Simulation summary

HSE06 gives a magnesium–zirconium defect pair (Mg_Al–Zr_Al) in α-aluminum oxide (charge +1, spin 1/2, about C1 symmetry, nucleus: Zr with 6 O at 1.98 to 2.18 Å, part of the defect, 4.33 Å from the atom with the most spin) (remark: the isotropic part is numerically unsure by about 3 MHz; the isotropic part lacks core polarization) an isotropic ⁹¹Zr HFCC of -0.54 MHz.
r2SCAN ΔSCF on HSE06+D3(BJ) geometries predicts that a W atom (bonded to 5 Se at 2.49 to 2.53 Å and 2 W at 3.08 Å; 2.5 Å from the defect's centre; 3.2 Å into the monolayer WSe2 from the other interface) at a Se vacancy (charge 0; 1.6 Å into the monolayer WSe2 from the interface) in a stack of amorphous HfO2 on single-layer WSe2 (remark: atoms' shifts narrowly missed their lab check; one small model of the interface) has a W 4f chemical shift relative to the same atom in the absence of the defect of 0.02 eV.